Calculated properties

With PBEsol on r2SCAN geometries, we obtain for Zn on Cu's site in amorphous Cu50Ta50 (mean over sites) (remark: the same calculation in r2SCAN missed its lab check; a learned potential made the glass; only 2 sites gave a value; sites were chosen for an easy hop of the host's atom) an activation energy of the vacancy hop relative to that of Cu itself (difference in barriers minus vacancy binding) of -0.20 eV.

Calculations on Zr-for-Cu substitution in amorphous Cu₅₀Ta₅₀ (averaged over sites) with PBEsol on r2SCAN geometries (remark: the same calculation in r2SCAN missed its lab check; a learned potential made the glass; only 1 site gave a value; sites were chosen for an easy hop of the host's atom) yield an activation energy of the vacancy hop relative to that of Cu itself (difference in barriers minus vacancy binding) of -0.53 eV.